We ran ωB97X-D3(BJ) on gaseous Sn(NEtMe)⁻ (triplet, anion of: (ethylmethylamido)tin) and found that its d(Sn–N) is 2.152 Å.

When the third transition state in the aqueous cleavage of the Sn-N bond of Sn(OH)3-NHSn(OH)3 (a cluster model of the oxidised surface of a nitride of Sn) by HF2⁻ (3 further explicit waters, etchant at 1 mol/L, a path on which the metal first binds the new group; at this point: Sn-N breaks) is calculated with B3LYP-D4/C-PCM, the internuclear distance of the scissile Sn–N bond to the leaving group is 3.672 Å and the imaginary frequency magnitude is 50 cm-1.

We ran ωB97X-D3(BJ) on gaseous Sn(NMe2)⁺ (singlet, cation of: (dimethylamido)tin) and found that its d(Sn–N) is 1.950 Å.

When gaseous Sn(NMe2)3⁺ (singlet, cation of: tris(dimethylamido)tin) is calculated with ωB97X-D3(BJ), the central atom–ligand distance d(Sn–N) is 1.934 Å and the θ_N-Sn-N is 120 degrees.